1. hydrogen-passivated silicon (110) surface outside the reaction site, reaction P(SiH3)3(g) → P(SiH3)2* + SiH3* (dissociative adsorption) at two bonded surface atoms (bare Si and bare Si), surface cell area 1.25 nm²: transition-state theory on HSE06-D3(BJ)//r2SCAN+rVV10 with a ωB97M-V cluster correction (remark: r2SCAN+rVV10 missed its lab check on barriers) log10 of the rate constant of crossing the barrier in s⁻¹ (from the adsorbed state, 400 °C) 10.6, log10 of the rate constant of crossing the barrier in s⁻¹ (from the adsorbed state, 600 °C) 11.1, log10 of the rate constant of crossing the barrier in s⁻¹ (from the adsorbed state, 800 °C) 11.4, log10 of the rate constant of crossing the barrier in s⁻¹ (from the adsorbed state, 1000 °C) 11.6
2. Ge(111), with one H on each top Ge atom, etch step (*Ge)3GeH + HF(g) + H2O(g) → (*Ge)3GeF + H2(g) + H2O(g) (HF replacing H, with H2O as the proton's relay), 1.25 nm² cell: transition-state theory on HSE06-D3(BJ)//r2SCAN+rVV10 with a CCSD(T) cluster correction (remark: r2SCAN+rVV10 missed its lab check on barriers) log10 of the rate constant of crossing the barrier in s⁻¹ (from the adsorbed state, 25 °C) -19.7, log10 of the rate constant of crossing the barrier in s⁻¹ (from the adsorbed state, 250 °C) -6.7, log10 of the rate constant of crossing the barrier in s⁻¹ (from the adsorbed state, 600 °C) 0.1
3. otherwise bare InP(001)(2×4) mixed-dimer surface, reaction C2H5* → H* + C2H4(g) (β-hydride elimination; the group's β H atom goes to a surface P atom that is bonded to its site) at the two atoms of one dimer (In-C2H5 and bare P), surface cell area 2.77 nm²: transition-state theory on r2SCAN+rVV10 (remark: not checked against measurements) log10 of the rate constant of crossing the barrier in s⁻¹ (400 °C) 6.2, log10 of the rate constant of crossing the barrier in s⁻¹ (550 °C) 7.3, log10 of the rate constant of crossing the barrier in s⁻¹ (700 °C) 8.1
4. H-covered Si(001)-(2×1) with rebonded SB step edges, apart from the reacting sites, reaction SiH2Cl2(g) → SiH2Cl* + Cl* (dissociative adsorption) at two neighbouring rebonded atoms at a step's foot (bare Ge and bare Ge), surface cell area 4.73 nm²: transition-state theory on rev-vdW-DF2//r2SCAN+rVV10 (remark: r2SCAN+rVV10 missed its lab check on barriers) log10 of the rate constant of crossing the barrier in s⁻¹ (from the adsorbed state, 800 °C) 10.7, log10 of the rate constant of crossing the barrier in s⁻¹ (from the adsorbed state, 1000 °C) 10.9
5. amorphous SiO2 with 4.1 Si-CH3 per nm², etch step (*O)3Si(CH3) + HF(g) + HF(g) → (*O)2SiF(CH3) + *OH + HF(g) (HF breaking the Si-O back bond, with a second HF as the proton's relay), at the Si that starts bonded to O at 1.62, O at 1.64, O at 1.67 and C at 1.85 Å, whose 1.62 Å bond breaks, 1.45 nm² cell: transition-state theory on HSE06-D3(BJ)//r2SCAN+rVV10 (remark: r2SCAN+rVV10 missed its lab check on barriers; may include the release of crowding strain; one patch of a glass that a learned potential made; one site of one small amorphous model) log10 of the rate constant of crossing the barrier in s⁻¹ (from the adsorbed state, 25 °C) -2.8, log10 of the rate constant of crossing the barrier in s⁻¹ (from the adsorbed state, 250 °C) 3.0, log10 of the rate constant of crossing the barrier in s⁻¹ (from the adsorbed state, 600 °C) 6.1
6. otherwise H-covered 4H-SiC(000-1), reaction SiH2Cl* + H* → SiH2* + HCl(g) (elimination from an adsorbed fragment; the group's Cl leaves with the other site's H, and its Si atom bonds to that site) at two neighbouring top atoms (C-SiH2Cl and C-H), 0.98 nm² cell: transition-state theory on rev-vdW-DF2//r2SCAN+rVV10 (remark: not checked against measurements) log10 of the rate constant of crossing the barrier in s⁻¹ (1100 °C) 3.4, log10 of the rate constant of crossing the barrier in s⁻¹ (1350 °C) 4.9, log10 of the rate constant of crossing the barrier in s⁻¹ (1600 °C) 6.0
7. H-terminated Si(001)-(2×1) apart from the reaction site, with one subsurface Ga atom directly below the reaction site, reaction Cl* + H* → HCl(g) (recombinative desorption) at the two atoms of one dimer (Si-Cl and Si-H), surface cell area 2.36 nm²: transition-state theory on r2SCAN+rVV10 (remark: this method missed its lab check on barriers) log10 of the rate constant of crossing the barrier in s⁻¹ (400 °C) -2.9, log10 of the rate constant of crossing the barrier in s⁻¹ (600 °C) 0.8, log10 of the rate constant of crossing the barrier in s⁻¹ (800 °C) 3.2, log10 of the rate constant of crossing the barrier in s⁻¹ (1000 °C) 4.8
8. Ru(0001) surface, no adsorbates or surface termination groups, reaction F* + SiF3* → SiF4 (ligand's removal by a reducing agent's fragment; following SiF4 → SiF3* + F*; the grafted Si is bonded to three Ru of the surface), surface cell area 1.01 nm²: transition-state theory on rev-vdW-DF2//r2SCAN+rVV10 (remark: not checked against measurements; the products lie above the transition state) log10 of the rate constant of crossing the barrier in s⁻¹ (100 °C) 8.1, log10 of the rate constant of crossing the barrier in s⁻¹ (200 °C) 8.9, log10 of the rate constant of crossing the barrier in s⁻¹ (300 °C) 9.4, log10 of the rate constant of crossing the barrier in s⁻¹ (400 °C) 9.8
9. uncovered monoclinic HfO2 (-111), ligand transfer O* + SO2Cl2 → O-SO2Cl* + Cl*, which hands Cl to a top Hf atom (originally bonded to 6 O), surface unit cell of 1.31 nm²: transition-state theory on r2SCAN+rVV10 (remark: not checked against measurements; the barrier may be largely the molecule's release from another site; the ligand ends on another atom) log10 of the rate constant of crossing the barrier in s⁻¹ (from the adsorbed state, 150 °C) 8.2, log10 of the rate constant of crossing the barrier in s⁻¹ (from the adsorbed state, 250 °C) 9.0, log10 of the rate constant of crossing the barrier in s⁻¹ (from the adsorbed state, 350 °C) 9.5
10. hydroxyl-covered α-Al2O3(0001) surface bearing 15.3 bridging OH groups nm⁻², reaction O-H* + AlCl3 → O-AlCl2* + HCl (first ligand exchange), surface cell area 1.37 nm²: transition-state theory on rev-vdW-DF2//r2SCAN+rVV10 (remark: r2SCAN+rVV10 missed its lab check on barriers; the products lie above the transition state) log10 of the rate constant of crossing the barrier in s⁻¹ (from the adsorbed state, 100 °C) 0.9, log10 of the rate constant of crossing the barrier in s⁻¹ (from the adsorbed state, 200 °C) 3.5, log10 of the rate constant of crossing the barrier in s⁻¹ (from the adsorbed state, 300 °C) 5.2, log10 of the rate constant of crossing the barrier in s⁻¹ (from the adsorbed state, 400 °C) 6.4
11. bare bixbyite-type In2O3(111), ligand transfer O* + BBr3 → O-BBr2* + Br*, which hands Br to a top In atom (originally bonded to 5 O), surface unit cell of 1.78 nm²: transition-state theory on HSE06-D3(BJ)//r2SCAN+rVV10 (remark: not checked against measurements; a higher saddle may lie on the way; the barrier may be largely the molecule's release from another site; the ligand ends on another atom; the saddle covers only a later part of the step) log10 of the rate constant of crossing the barrier in s⁻¹ (from the adsorbed state, 150 °C) 0.9, log10 of the rate constant of crossing the barrier in s⁻¹ (from the adsorbed state, 250 °C) 3.3, log10 of the rate constant of crossing the barrier in s⁻¹ (from the adsorbed state, 350 °C) 4.9
12. hydroxylated (0001) surface of hexagonal La2O3 with 10.0 OH groups per nm², reaction O-H* + AlMe2(OiPr) → O-AlMe(OiPr)* + CH4 (first ligand exchange), surface cell area 1.20 nm²: transition-state theory on rev-vdW-DF2//r2SCAN+rVV10 (remark: r2SCAN+rVV10 missed its lab check on barriers; a higher saddle may lie on the way) log10 of the rate constant of crossing the barrier in s⁻¹ (from the adsorbed state, 100 °C) 2.4, log10 of the rate constant of crossing the barrier in s⁻¹ (from the adsorbed state, 200 °C) 4.5, log10 of the rate constant of crossing the barrier in s⁻¹ (from the adsorbed state, 300 °C) 5.9, log10 of the rate constant of crossing the barrier in s⁻¹ (from the adsorbed state, 400 °C) 6.8
13. RuAl(110) with 1.0 Br per square nanometre adsorbed on its terrace, etch step *Al + *Br → AlBr(g) (the Al is an adatom, and takes Br from the terrace), surface unit cell of 1.00 nm²: transition-state theory on rev-vdW-DF2//r2SCAN+rVV10 (remark: not checked against measurements; its electronic state is in doubt; r2SCAN+rVV10's magnetism here may be an artefact; the products lie above the transition state) log10 of the rate constant of crossing the barrier in s⁻¹ (25 °C) 3.9, log10 of the rate constant of crossing the barrier in s⁻¹ (250 °C) 7.7, log10 of the rate constant of crossing the barrier in s⁻¹ (600 °C) 9.6
14. hydroxylated β-Ga2O3(010), with 5.8 terminal OH and 5.8 bridging OH per nm², reaction O-H* + InCp → O-In* + CpH (first ligand exchange), 1.37 nm² cell: transition-state theory on r2SCAN+rVV10 (remark: this method missed its lab check on barriers) log10 of the rate constant of crossing the barrier in s⁻¹ (from the adsorbed state, 300 °C) 8.5, log10 of the rate constant of crossing the barrier in s⁻¹ (from the adsorbed state, 400 °C) 9.1
15. AlN(10-10), with one NH2 on each top Al and one H on each top N, reaction N-H* + HfCl4 → N-HfCl3* + HCl (first ligand exchange), 0.93 nm² cell: transition-state theory on HSE06-D3(BJ)//r2SCAN+rVV10 (remark: r2SCAN+rVV10 missed its lab check on barriers; other bonds change too; the products lie above the transition state) log10 of the rate constant of crossing the barrier in s⁻¹ (from the adsorbed state, 100 °C) 2.4, log10 of the rate constant of crossing the barrier in s⁻¹ (from the adsorbed state, 200 °C) 4.5, log10 of the rate constant of crossing the barrier in s⁻¹ (from the adsorbed state, 300 °C) 5.9, log10 of the rate constant of crossing the barrier in s⁻¹ (from the adsorbed state, 400 °C) 6.8
16. hexagonal wurtzite ZnO(0001) surface hydroxylated with 5.6 bridge-bonded OH per nm², reaction O-H* + GaEt3 → O-GaEt2* + C2H6 (first ligand exchange), surface cell area 1.08 nm²: transition-state theory on r2SCAN+rVV10 (remark: this method missed its lab check on barriers; the polar slab has an unscreened field) log10 of the rate constant of crossing the barrier in s⁻¹ (from an intermediate, 100 °C) 0.9, log10 of the rate constant of crossing the barrier in s⁻¹ (from an intermediate, 200 °C) 3.4, log10 of the rate constant of crossing the barrier in s⁻¹ (from an intermediate, 300 °C) 5.0, log10 of the rate constant of crossing the barrier in s⁻¹ (from an intermediate, 400 °C) 6.1